Computed values

Task: estimate the HSE06-D3//r²SCAN+rVV10 result for the SiH3(NiPr2)/In0.5Ga0.5As(110) adsorption system with a bare substrate (undissociated, 0.69 molecules/nm²) (remark: the same calculation in r2SCAN+rVV10 missed its lab check; the alloy is an ordered stand-in).
Answer: adsorption energy E_ads (negative = exothermic) -1.00 eV

Q: What does optB88-vdW//rev-vdW-DF2 give for SiH3CH3 adsorbed on Ni/Si-terminated NiSi(111) precovered with 2.6 PF3 per nm² (1.16 nm² cell) (remark: the same calculation in rev-vdW-DF2 missed its lab check on clean surfaces)?
A: The E_ads (negative if bound) is -0.47 eV and the E_ads − E_ads(clean surface), positive if weaker is -0.05 eV.

Q: What does HSE06-D3//r²SCAN+rVV10 give for pyridine adsorbed on fluorinated α-Al2O3(0001), with 5.1 terminal F and 5.1 bridging F per nm² (undissociated, 0.73 molecules/nm²) (remark: not checked against measurements; a bond of the surface opens)?
A: The adsorption energy E_ads (negative = exothermic) is -1.90 eV.

Q: What does r²SCAN+rVV10//rev-vdW-DF2 give for CoCp(CO)2 adsorbed on Si-terminated CoSi2(111) precovered with 3.4 (Cp) per nm² (1.49 nm² cell) (remark: the same calculation in rev-vdW-DF2 missed its lab check on clean surfaces; the search may have missed a lower arrangement of the layer)?
A: The E_ads (negative if bound) is -0.77 eV.